DFT results

| Compound | Space group | Method | Computed Eg [eV] |
|---|---|---|---|
| C6H22Br4N2Sn | P-1, triclinic | r²SCAN+D3(BJ) | 4.46 |